DFT results

According to PBEsol, Fe2Si (space group P-3m1, no. 164) (shear strain of +2.25% between the [0001] and [11-20] directions) has a mean distance to the nearest neighbour of 2.349 Å, a shortest distance from Si to its first shell of neighbours of 2.332 Å and a longest distance from Si to its first shell of neighbours of 2.419 Å.

At the PBEsol level, CoPt4Ni (space group P4/mmm, no. 123) (+2.25% strain along [100], no Poisson relaxation) shows a mean distance to the nearest neighbour of 2.615 Å, a shortest distance from Co to its first shell of neighbours of 2.621 Å and a longest distance from Co to its first shell of neighbours of 2.761 Å.

At the r²SCAN level, gamma-Sr2GeSe4 ((001) plane strained biaxially by -2.25%, remaining dimensions unchanged) shows a mean distance to the nearest neighbour of 2.543 Å, a shortest distance from Se to its first shell of neighbours of 2.356 Å and a longest distance from Se to its first shell of neighbours of 2.373 Å.

According to r²SCAN, InGa4PBi4 (space group R3m, no. 160) (in the InGa4PSb4 lattice) has a mean distance to the nearest neighbour of 2.605 Å and a mean distance from the Bi site to its 4 nearest neighbours of 2.678 Å.

According to r²SCAN, RbMg4As3 (space group P4/mmm, no. 123) (in the RbMg4Sb3 lattice) has a mean distance to the nearest neighbour of 2.900 Å and a mean distance from the As site to its first shell of neighbours of 2.782 Å.

At the r²SCAN level, Ra2MgCaSe4 (space group P2/m, no. 10) (in the Ba2MgCaSe4 lattice) shows a mean distance to the nearest neighbour of 2.993 Å and a mean distance from the Ra site to its 6 nearest neighbours of 3.287 Å.

According to r²SCAN, K3P (space group P6_3/mmc, no. 194) ((0001) plane strained biaxially by +3.6%, remaining dimensions unchanged) has a mean distance to the nearest neighbour of 3.321 Å, a shortest distance from K to its first shell of neighbours of 3.297 Å and a longest distance from K to its first shell of neighbours of 3.807 Å.

At the r²SCAN level, MnCuGa (space group P6_3/mmc, no. 194) ((11-20) plane strained biaxially by +2.4%, remaining dimensions unchanged) shows a mean distance to the nearest neighbour of 2.543 Å, a shortest distance from Cu to its first shell of neighbours of 2.426 Å and a longest distance from Cu to its first shell of neighbours of 2.839 Å.

According to r²SCAN, Ag2HgGeTe4 (space group I-42m, no. 121) (in the Ag2HgSnTe4 lattice) has a mean distance to the nearest neighbour of 2.735 Å and a mean distance from the Ge site to its 4 nearest neighbours of 2.661 Å.

According to r²SCAN, ordered Mg0.5Cd0.5Cu (space group I4/mmm, no. 139) (in the MgAgCu2 lattice) has a mean distance to the nearest neighbour of 2.733 Å and a mean distance from the Cd site to its 12 nearest neighbours of 2.734 Å.

According to r²SCAN, PdAuIn2 (space group Fm-3m) (on the lattice of PdNiIn2) has a mean distance to the nearest neighbour of 2.775 Å and a mean distance from the Au site to its 8 nearest neighbours of 2.775 Å.

At the r²SCAN level, LiCuH (space group P4/mmm, no. 123) (in the LiPdH lattice) shows a mean distance to the nearest neighbour of 1.963 Å and a mean distance from the Cu site to its 4 nearest neighbours of 1.963 Å.

At the r²SCAN level, La2Rh4NiPdB2 (space group I4/mmm, no. 139) (+3% strain along [001], no Poisson relaxation) shows a mean distance to the nearest neighbour of 2.302 Å, a shortest distance from Ni to its first shell of neighbours of 2.058 Å and a longest distance from Ni to its first shell of neighbours of 2.058 Å.

According to r2SCAN+rVV10, Zr3WSSe7 (space group Pm, no. 6) (in the Mo3WSSe7 lattice) has a mean distance to the nearest neighbour of 2.534 Å and a mean distance from the Zr site to its 6 nearest neighbours of 2.602 Å.

At the r²SCAN level, Mo2Cr3Fe (space group R-3m, no. 166) (+3% strain along [11-20], no Poisson relaxation) shows a mean distance to the nearest neighbour of 2.505 Å, a shortest distance from Mo to its first shell of neighbours of 2.767 Å and a longest distance from Mo to its first shell of neighbours of 2.958 Å.

According to r²SCAN, Cs2SeF2Cl4 (space group I4/mmm, no. 139) (+2.25% strain along [110], no Poisson relaxation) has a mean distance to the nearest neighbour of 2.524 Å, a shortest distance from Se to its first shell of neighbours of 1.913 Å and a longest distance from Se to its first shell of neighbours of 1.913 Å.

According to r²SCAN, Sc4SnN2Se (space group P-6m2, no. 187) (in the Sc4SnC2Se lattice) has a mean distance to the nearest neighbour of 2.479 Å and a mean distance from the N site to its 6 nearest neighbours of 2.315 Å.

According to r²SCAN, Nb2AlC (space group R-3m, no. 166) ((0001) plane strained biaxially by +3%, remaining dimensions unchanged) has a mean distance to the nearest neighbour of 2.397 Å, a shortest distance from Nb to its first shell of neighbours of 2.204 Å and a longest distance from Nb to its first shell of neighbours of 2.204 Å.

At the PBEsol level, Fr2AuCl5 (space group P4/mmm, no. 123) (in the Fr2CuCl5 lattice) shows a mean distance to the nearest neighbour of 2.721 Å and a mean distance from the Au site to its 6 nearest neighbours of 2.451 Å.

At the HSE06+D3 level, GaBNAs (space group P-6m2, no. 187) ((0001) plane strained biaxially by -3%, remaining dimensions unchanged) shows a mean distance to the nearest neighbour of 1.830 Å, a shortest distance from B to its first shell of neighbours of 1.830 Å and a longest distance from B to its first shell of neighbours of 1.830 Å.

At the r²SCAN level, Ga5PSb4 (space group Imm2) (on the lattice of In5PSb4) shows a mean distance to the nearest neighbour of 2.710 Å and a mean distance from the Ga site to its 4 nearest neighbours of 2.784 Å.

According to r²SCAN, Ag2AsGaO4 (space group P-3m1, no. 164) (in the Ag2InGaO4 lattice) has a mean distance to the nearest neighbour of 2.076 Å and a mean distance from the As site to its 6 nearest neighbours of 2.147 Å.

According to r²SCAN, Pb5Si3 (space group Cm, no. 8) (in the Sn5Si3 lattice) has a mean distance to the nearest neighbour of 2.620 Å and a mean distance from the Pb site to its 4 nearest neighbours of 2.703 Å.

At the PBEsol level, ScSi2 (space group P6/mmm) (on the lattice of YSi2) shows a mean distance to the nearest neighbour of 2.584 Å and a mean distance from the Sc site to its 12 nearest neighbours of 3.051 Å.